First-principles data

PdRb₂C₂ (P3̄m1); r²SCAN; average electron effective mass: 0.49 mₑ
FeSiO3 (C2/c); r2SCAN+U; electron occupation of the 3d subshell per iron atom: 6.2; occupied Fe 3d band center relative to the valence band maximum: -3.53 eV; electron occupation of the 3p subshell per silicon atom: 0.9; occupied Si 3p band center relative to the valence band maximum: -6.64 eV; electron occupation of the 2p subshell per oxygen atom: 5.2; occupied O 2p band center relative to the valence band maximum: -4.91 eV
ThP2S6 (P42/m); r2SCAN+rVV10; ΔE(VB1–VB2): 0.00 eV
Ta₃HfLaO₁₁ (C2); r²SCAN; cell volume per atom: 13.3 Å^3/atom
C₂H₈Br₂Si₂ (Pbca); r2SCAN+rVV10; Br quadrupolar coupling constant CQ (absolute value): 302 MHz; frequency of the uppermost Br NQR line: 151 MHz
InNiCoTi (F4̄3m); r²SCAN; logarithmic volume derivative of the magnetic moment: 0.71; incompressibility K: 156 GPa
Ru₅CrZr₆ (Immm); r²SCAN; mean atoms-in-molecules (AIM) charge on Zr: 1.46 e; mean atoms-in-molecules (AIM) charge on Cr: -0.40 e; mean atoms-in-molecules (AIM) charge on Ru: -1.67 e
Pt₃Fe₂Ti (Pmmm); r²SCAN; average Bader volume of Ti: 9.2 Å³; average Bader volume of Fe: 10.4 Å³; average Bader volume of Pt: 18.6 Å³
LiNbO3-type ZnPbO₃; r²SCAN; cell volume per atom: 12.2 Å^3/atom
Np₃GaRb₂O₁₂ (R3̄m); r²SCAN; spin polarisation P(EF): 99 %
Y3Sc2Sn3 (P63/mcm); r²SCAN; g(EF): 0.49 per eV per atom
ZnIrMg₆ (I4/mmm); r²SCAN; g(EF): 0.28 per eV per atom